DFT results

Q: What does HSE06 give for monoclinic TaNb2W4Cr in C2/m?
A: The theoretical bandgap energy is 0.0 eV.

Task: estimate the HSE06 result for tetragonal TiMoVO6 (1 0 0) in P4_2nm (4.7 Å thin film).
Answer: theoretical bandgap energy 0.0 eV

Q: What does HISS give for tetragonal Rh4Al (1 1 0) in I4/m (4.2 Å thin film)?
A: The theoretical bandgap energy is 0.0 eV.

Q: What does HSE06 give for tetragonal Ir4PtAl5 (1 1 0) in P4/mmm (8.3 Å thin film)?
A: The theoretical bandgap energy is 0.0 eV.

Q: What does WC give for tetragonal Ta2NbGe2 in P4/mbm?
A: The theoretical bandgap energy is 0.0 eV.

Q: What does HSE06 give for ZrMoO5 in C2/c (remark: doubtful: it relaxed to a cell whose proportions differ from the given one's by over 8%)?
A: The theoretical bandgap energy is 3.6 eV.

Q: What does SCAN give for cubic BaSnS3 in Pm-3m?
A: The theoretical bandgap energy is 0.0 eV.

Task: estimate the HSE06 result for tetragonal CaFeNiAs2 in I-4m2 (remark: not the ground state).
Answer: theoretical bandgap energy 0.0 eV

Q: What does HSE06 give for orthorhombic TaV3Co2 in Fmm2?
A: The theoretical bandgap energy is 0.0 eV.

Task: estimate the HISS result for hexagonal ScPd6Pb2 in P-62m.
Answer: theoretical bandgap energy 0.0 eV

Q: What does HSE06 give for the (010) surface of RbHgF2Br in P21/m (9.7 Å film)?
A: The theoretical bandgap energy is 3.8 eV.

Task: estimate the SCAN+rVV10 result for cubic RaTe (0 0 1) in Fm-3m (10.7 Å thin film).
Answer: theoretical bandgap energy 2.2 eV